DFT results

Crystal, Case, Method, Remark, "Distance between cation planes 13 and 14, counting inward from the surface (average of top and bottom faces) [Å]"
a free-standing (210) film of 26 cation layers cut from rock salt (Fm-3m) MgO, bare, r²SCAN+rVV10, not checked against measurements, 0.936